PET-OMat-S+D3(BJ) (machine-learned potential) gives the (001) face of ordered GaP0.5As0.5 (C2/m) (13.4 Å slab) a surface energy of 1.0 J/m². PET-OMat-S (machine-learned potential) gives the (001) face of VPtNi (C2/c) (4.3 Å slab) a surface energy of 2.0 J/m². DFT (LDA) predicts that the (110) face of CoNiSi4 (I41/amd) (5.7 Å slab) has a surface energy of 2.0 J/m². MEAM (force field) gives the (10-10) face of L11 PtCu (3.9 Å slab) a surface energy of 1.6 J/m². DFT-PBE predicts that the (11-20) face of In3TeSeS (P3m1) (8.3 Å slab) (remark: doubtful: it includes the strain energy of another functional's geometry) has a surface energy of 0.2 J/m². MACE-MPA-0 (machine-learned potential) gives the (100) face of HfCoNiSi2 (I-4m2) (5.5 Å slab) a surface energy of 2.2 J/m². DFT-r2SCAN gives the (001) face of Pb3SSe2 (Immm) (12.8 Å slab) a surface energy of 0.3 J/m². PET-OMat-S (machine-learned potential) gives the (110) face of AgTaS3 (Cmcm) (13.2 Å slab) a surface energy of 0.7 J/m². DFT-r2SCAN predicts that the (11-20) surface of akimotoite (MgSiO3) (R-3) (9.4 Å film) (remark: doubtful: it includes the strain energy of another functional's geometry) has a surface energy of 1.6 J/m². DFT-r2SCAN predicts that the (110) face of LiIn (Pm-3m) (18.9 Å slab) has a surface energy of 0.4 J/m². DFT-PBE predicts that the (11-20) face of CoRhAl4 (R-3m) (6.1 Å slab) has a surface energy of 1.4 J/m². DFT-PBE gives the (010) face of TaWMo (Fmm2) (9.1 Å slab) (remark: doubtful: it includes the strain energy of another functional's geometry) a surface energy of 2.8 J/m².